{"formula": "Sb2TeSe4", "sg": "C2/m", "xc": "HSE06+D3(BJ)", "remark": "doubtful: the cell and its end members may not have kept one structure", "energy of mixing from Sb2Te5 and Sb2Se5 in the C2/m structure [meV/atom]": -52.52}